DFT results

Crystal	Symmetry	Functional	Result
C10H10N2O8S2Zn	P-1	r2SCAN+rVV10	electric field gradient (EFG) Vzz at zinc nuclei -3.15 ×10²¹ V/m²; (Vxx − Vyy)/Vzz at the Zn site 0.46; modulus of the zinc nuclear quadrupole coupling e²Qq/h 9.29 MHz; highest NQR transition frequency for Zn 2.68 MHz
Sr2Ca6Mn8O21	P1, no. 1	r2SCAN+U	μ0M 0.79 T; spin polarization at EF 100 %
Rb2HgSiTe4	I-42m	HSE06 hybrid DFT	computed direct band gap 1.72 eV; computed Eg^SOC 1.28 eV; computed minimum direct band gap with spin-orbit coupling 1.63 eV
Ca2Rh5AgB2	P4/mbm, no. 127	r2SCAN meta-GGA	interband ε2 at 3 eV 11; interband ε2 at 5 eV 6.6
Sc2AuSe	R-3m	r2SCAN meta-GGA	interband ε2 at 3 eV 7.1; interband ε2 at 5 eV 7.2
La3ZnGe	P-1	r2SCAN meta-GGA	average volume per atom 30 Å^3/atom
CsHgTe	Immm	r2SCAN+rVV10	electric field gradient (EFG) Vzz at cesium nuclei -3.61 ×10²¹ V/m²; (Vxx − Vyy)/Vzz at the Cs site 0.55; modulus of the cesium nuclear quadrupole coupling e²Qq/h 0.300 MHz; highest NQR transition frequency for Cs 0.062 MHz; electric field gradient (EFG) Vzz at tellurium nuclei 28.4 ×10²¹ V/m²; (Vxx − Vyy)/Vzz at the Te site 0.88
K3Np2TiS6	C2/m, no. 12	r2SCAN meta-GGA	magnetization M 0.8 μ_B/atom